First-principles data

According to r2SCAN+rVV10, an F atom (in F5W; bonded to W, and to 2 La of the surface) of the adsorbed product of the step O-H* + WF6 → O-WF5* + HF on (0001)-oriented hexagonal La2O3 with a hydroxylated surface carrying 10.0 OH sites per nm² (coverage 0.83 per nm²) (remark: one of several forms of this termination; the surface is metastable, as it has a lower form; the product may have lower forms) has a F-W bond distance of 2.13 Å, a minimum F–La bond distance to the substrate of 2.42 Å, a d_max(F–La_surf) of 2.85 Å and a height relative to the topmost heavy atom of the surface before adsorption of 0.0 Å.